Computed values

- Y5CN4 (I4/m): PET-OMAD-S (machine-learned potential) bulk modulus B 152 GPa
- GeSi5 (R32): DFT (PBEsol) bulk modulus B 90 GPa
- K2NiF4-type ZrBa2O4: DFT (PBEsol) bulk modulus B 118 GPa
- Sn2ZrHfAs2 (I-4m2, no. 119): SevenNet-l3i5 (machine-learned potential) bulk modulus B 111 GPa
- Ti2Co3Ga (R-3m): SevenNet-l3i5 (machine-learned potential) bulk modulus B 176 GPa
- HfAg8 (I4/mmm): DFT (PBEsol) bulk modulus B 122 GPa
- Fe2Nb (Fd-3m, no. 227): r2SCAN meta-GGA bulk modulus B 181 GPa
- Mn8CrVHf6 (I4/mmm, no. 139), cell parameters taken from Ti6VCrMn8: DFT (PBEsol) bulk modulus B 329 GPa
- Mo4TaNb3 (P4/mmm, no. 123): MACE-MPA-0 (machine-learned potential) bulk modulus B 259 GPa
- Al6Ga2Mn (P-62m, no. 189): r2SCAN meta-GGA bulk modulus B 95 GPa
- PdPtFe6 (Fm-3m, no. 225): DFT (PBEsol) bulk modulus B 178 GPa
- C6N4 (P21/c, no. 14): PET-OMat-S+D3(BJ) (machine-learned potential) bulk modulus B 7 GPa